At the BEEF-vdW level, Sn3Pb3C4Ge2 [Cm] shows a cell volume per atom of 22.3 Å³/atom.

According to r2SCAN+D3(BJ), HfSnS2Te2 [P3m1] (+1% uniaxial strain along [11-20]) has a cell volume per atom of 27.5 Å³/atom.

According to rVV10, monoclinic Sn3TaS5Te3 [Pm] has a cell volume per atom of 27.6 Å³/atom.

At the r2SCAN meta-GGA level, rhombohedral ordered MgSn0.5Ge0.5Se3 [R3] shows a cell volume per atom of 23.6 Å³/atom.

At the SevenNet-l3i5 (machine-learned potential) level, SrZrGe2O7 [C2] shows a cell volume per atom of 14.5 Å³/atom.

According to HSE06 hybrid DFT, TiGe [P4/mmm] has a cell volume per atom of 15.5 Å³/atom.

According to r2SCAN meta-GGA, orthorhombic YTeF [Cmcm] has a cell volume per atom of 24.9 Å³/atom.

At the r2SCAN meta-GGA level, WTi3 [Cmmm] shows a cell volume per atom of 16.7 Å³/atom.

At the HSE06 hybrid DFT level, monoclinic SnZnAu2Se3S [Cm] shows a cell volume per atom of 25.3 Å³/atom.

According to PET-OMat-S+D3(BJ) (machine-learned potential), HfSSe [P3m1] (at 4 GPa) has a cell volume per atom of 21.1 Å³/atom.

At the DFT-LDA level, tetragonal BeRb2O2 [I4/mmm] shows a cell volume per atom of 19.3 Å³/atom.

At the DFT-LDA level, cubic Cd3Ca [Pm-3m] shows a cell volume per atom of 22.8 Å³/atom.